Calculations on the L10 CoNi (100) surface with r2SCAN meta-GGA yield a vacuum work function of 4.52 eV.

With the bands' velocities (r2SCAN, with PBEsol's spin-orbit correction), we obtain for Ta3Mo4Re in P4/mmm (spin-orbit: if heavy) a r2SCAN plasma energy including any spin-orbit correction of 5.73 eV.

Calculations on the monoclinic MgZr4N6 (131) surface in C2/m with GGA-PBEsol yield an ionization energy of 4.24 eV.

Calculations on hexagonal BiW3Se6 in P-6m2 with r2SCAN meta-GGA yield a volume of 23.8 Å³/atom.